DFT results

Formula & Symmetry & System & Theory & Remark & Result & measured \\
\hline
Na$_{2}$HgGeTeSSe$_{2}$ & P1, No. 1 & - & DFT-PBEsol & - & atomic volume 26.6 Å3/atom & - \\
cubic BaNbO$_{3}$ & - & - & PET-OMAD-S (machine-learned potential) & without LO-TO splitting & highest Γ-point phonon frequency 523 cm-1 & - \\
WNbCSn & P$\bar{3}$m1, No. 164 & - & DFT (r2SCAN) & - & formation energy from the elements -0.10 eV/atom & - \\
cubic Ti$_{3}$Sb & - & - & DFT-PBEsol & - & computed bandgap 0.00 eV & band gap 0 eV (A15, a metal, no gap) \\
LaHS$_{2}$ & P2$_{1}$/m, No. 11 & -3% uniaxial strain along [100], other dimensions held & HISS & without LO-TO splitting & highest Γ-point phonon frequency 2788 cm-1 & - \\
ordered GaAs$_{0.5}$Sb$_{0.5}$ & P3m1, No. 156 & at 2 GPa & DFT-PBEsol & - & atomic volume 24.8 Å3/atom & - \\
BiGaF$_{6}$ & R$\bar{3}$, No. 148 & +0.5% biaxial strain in the (11-20) plane & PBE0+SOC & - & computed smallest valence-to-conduction band gap at the same k-point 6.728 eV & - \\
ordered Hg$_{0.5}$Zn$_{0.5}$Te & R3m, No. 160 & - & r2SCAN+D3(BJ)-ATM & - & atomic volume 31.5 Å3/atom & - \\